Simulation summary

vdW-DF3-opt2 gives Sr₂SiF₈ (001) in C2/m, monoclinic (8.7-Å-thick slab) a computed energy band gap of 5.2 eV.
PBEsol+D3 gives a S_N center in antiperovskite Sr₃NBi (1 out of 7) (remark: doubtful: it includes the strain energy of another functional's geometry) a substitutional energy of -1.4 eV.
r²SCAN+rVV10+SOC gives a Pt_Mg⁰ center in Mg₂Pt₃Ga₂ in R-3m, rhombohedral (periodic cell with 28 atoms) an electronic DOS in a window of about ±0.4 eV centered on the Fermi energy of 0.307 states/eV per atom.
PBEsol predicts that a C_Si center (site 1 of 4) in silica in C2, monoclinic (5% C doping) has a unit-cell parameter a of 7.488 Å, a b of 11.79 Å, a c of 4.870 Å, an average bond length at the dopant site (4 nearest neighbors) of 1.387 Å and a relative change in volume per atom of -4.225 %.